DFT results

scalar-relativistic r2SCAN run on isolated Al⁰–Hg⁰ atom pair, different orbitals for different spins, lowest state found finished: net number of unpaired spins (0.6 Å apart) = 1, net number of unpaired spins (0.7 Å apart) = 1, net number of unpaired spins (0.8 Å apart) = 1, net number of unpaired spins (0.9 Å apart) = 3, net number of unpaired spins (1 Å apart) = 3, net number of unpaired spins (1.1 Å apart) = 3
r2SCAN+rVV10 run on perovskite-structured SrTiO3, (111) film clamped to the lattice of SrIrO3, space group Cc, pseudocubic axes a ≤ b ≤ c (remark: not checked against measurements; functionals disagree on how polar it is; omits the quantum motion that keeps real SrTiO3 non-polar) finished: mean polar displacement of Ti along a = 0.064 Å, mean polar displacement of Ti along b = 0.053 Å, mean polar displacement of Ti along c = 0.053 Å
r2SCAN+rVV10 run on wurtzite Al0.75Sc0.25N with Ga on 16.7% of the cation sites, (0001) film at -2% biaxial strain, one quasi-random Al28Sc12Ga8N48 cell (remark: not checked against measurements) finished: longitudinal sound speed along c at open circuit = 9.22 km/s
r2SCAN with HSE06 band edges run on B-Ta2O5 (C2/c, No. 15), fluorine interstitial defect (remark: a lower state may be missing; the guest may have taken a host atom's site) finished: highest stable charge = 3 e
optB88-vdW//r2SCAN+rVV10 run on a-HfO2 (6.7 OH/nm²), reaction HfI4 → HfI4* (between the inhibitors) at a full inhibitor layer of (dimethylamino)trimethylsilane (bound by SiMe3(NMe2) + H* → SiC3H9* + C2H7N; 2.5 per nm²), less one molecule per cell,, simulation cell cross-section 1.19 nm² (remark: not checked against measurements; a higher saddle may lie on the way; a lower path may exist; one patch of a glass that a learned potential made; the top may be a constrained point on the way into the layer) finished: transition-state energy (relative to the separated reactants) = -0.68 eV, activation barrier (from the adsorbed state) = 0.58 eV
r2SCAN run on amorphous GaZnO_x (Ga/Zn = 2/1), O atom (neighbours Ga at 1.84 Å (which has 3 O), Ga at 1.86 Å (4 O), Zn at 1.97 Å (4 O); 2.79 Å from the defect) at an O vacancy (charge +1; the missing O was bonded to 2 Ga and 1 Zn; nearest metals Ga at 1.6 Å, Zn at 2.0 Å, Ga at 2.5 Å, Zn at 2.9 Å and Ga at 3.1 Å) (remark: a learned potential made the glass; this form is never the stable one in HSE06) finished: net s spin on the atom (in its PAW sphere) = 0.007 electrons, net p spin on the atom (in its PAW sphere) = 0.042 electrons
PW6B95-D3(BJ)//ωB97X-D3(BJ) run on gas-phase reaction C6H5NH2 + cyclo[OSiH2OSiH2OSiH2] → C6H5NHSiH2OSiH2OSiH2OH, second reactant: a molecular model of a siloxane ring of three Si; surface modeled: silica (remark: not checked against measurements) finished: activation enthalpy at 298 K (from separated reactants, singlet path) = 119.6 kJ/mol
PBEsol ΔSCF on r2SCAN+rVV10 geometries run on bare amorphous InGaZnO4, C atom (in C6H15InN; bonded to 2 H and 2 C) of reacted (3-dimethylaminopropyl)dimethylindium (split into C6H15InN (on O) and CH3 (on In)), coverage 0.86 per nm² (remark: not checked against measurements; one small patch, and a learned potential made the glass; other products may be lower) finished: core-level C 1s binding-energy shift (relative to C bonded to 2 H and 2 C in gaseous InMe2(dmp)) = 0.37 eV
r2SCAN run on N-doped amorphous In-Zn-O (one N_O, In:Zn = 1:3), on O site, pre-defect bond distances 2.02 Å to Zn and 2.11/2.11/2.45 Å to In (remark: a learned potential made the glass; not checked against measurements, and a related check on crystals missed; the RPA puts such levels lower in energy; one site in one model) finished: transition level below conduction band (+1/-1) = 0.32 eV
PBEsol run on NaCl-type MgO with 2 Be substituted for Mg per 16 formula units, (001) layer commensurately strained to VN, single SQS realization, P1 space group (remark: not checked against measurements) finished: theoretical band gap = 4.81 eV
transition-state theory on r2SCAN+rVV10 run on α-cristobalite SiO2(101) with 4.9 single Si-OH groups per nm², reaction O-MoCl3(OH)* + H2O → O-MoCl2(OH)2* + HCl (co-reactant's ligand exchange; following O-H* + MoCl5 → O-MoCl4* + HCl and then O-MoCl4* + H2O → O-MoCl3(OH)* + HCl; the grafted Mo is bonded to one O of the surface), periodic surface cell, 1.63 nm² (remark: this method missed its lab check on barriers; the products lie above the transition state) finished: log10 of the rate of crossing the barrier in s⁻¹ (from the gas at 1 Torr, per free site, 300 °C) = 3.5, log10 of the rate of crossing the barrier in s⁻¹ (from the gas at 1 Torr, per free site, 400 °C) = 3.1, log10 of the rate constant of crossing the barrier in s⁻¹ (from the adsorbed state, 100 °C) = 1.6, log10 of the rate constant of crossing the barrier in s⁻¹ (from the adsorbed state, 200 °C) = 3.7, log10 of the rate constant of crossing the barrier in s⁻¹ (from the adsorbed state, 300 °C) = 5.1, log10 of the rate constant of crossing the barrier in s⁻¹ (from the adsorbed state, 400 °C) = 6.1
RPBE//r2SCAN+rVV10 run on fluorinated (-111) surface of monoclinic ZrO2 with 18.0 F atoms per nm², reaction Zr* + F* + HCOOH(g) → Zr(HCOO)* + HF(g) at a top Zr atom (originally bonded to already come out onto the surface, 6.4 Å from its site, and has 6 F), 1.33 nm² cell of a rebuilt version of the surface (remark: not checked against measurements; includes a rearrangement of the surface; the surface has many rebuilt forms, and lower ones may exist; the surface is metastable, as it has a lower form) finished: reaction energy of the ligand's uptake = 1.33 eV
transition-state theory on r2SCAN+rVV10 run on clean TiN(100), RuO4 adsorbed on a full inhibitor layer of butylphosphonic acid (bound by BuPO3H2 → PC4H10O3* + ½ H2; 5.6 per nm²), less one molecule per cell,, simulation cell cross-section 1.78 nm² (remark: not checked against measurements; its electronic state is in doubt; the adsorbed precursor is ionized, so this holds only at about one per cell; with estimated vibrations) finished: Arrhenius activation energy of molecular desorption (250 °C) = 1.42 eV, log10 of the prefactor of molecular desorption in s⁻¹ (250 °C) = 15.4, log10 of the rate constant of molecular desorption in s⁻¹ (150 °C) = -1.5, log10 of the rate constant of molecular desorption in s⁻¹ (250 °C) = 1.8, log10 of the rate constant of molecular desorption in s⁻¹ (350 °C) = 3.9
HSE06 (partly with r2SCAN force constants) + T-matrix and Boltzmann transport run on cubic BAs, copper incorporated on the boron sublattice, charge state -2, free-carrier scattering neglected (remark: the same calculation in r2SCAN missed its lab check on dopants that give free carriers) finished: threshold defect concentration (lowering the lattice thermal conductivity at 300 K by 10%) = 4.1e+17 cm⁻³, threshold defect concentration (lowering the lattice thermal conductivity at 300 K by 50%) = 4.5e+18 cm⁻³
ωB97M(2) with measured sublimation enthalpies run on the reaction Rh(cod)Cp(g) + 29 N2O(g) → Rh(s) + 13 CO2(g) + 11/2 H2(g) + 29 N2(g) + 3 H2O(g), cod: 1,5-cyclooctadiene (remark: the same calculation in ωB97M-V missed its lab check) finished: reaction enthalpy at 298 K = -86.97 eV
LDA on r2SCAN+rVV10 geometries run on a shorted capacitor of polar (Pca21) Hf0.5Zr0.5O2 (001) on W(110) and under Mo(110), 8 cation planes thick, ordered alloy, bcc W and bcc Mo strained to fit the film, abrupt single-domain model, polarization counted from cubic fluorite, polarized away from the top interface (remark: the same calculation in HSE06 missed its lab check; sensitive to the k-mesh) finished: electron barrier (interface that the polarization points away from) = 1.36 eV, electron barrier (interface that the polarization points toward) = 1.55 eV, hole barrier (interface that the polarization points away from) = 2.63 eV, hole barrier (interface that the polarization points toward) = 2.44 eV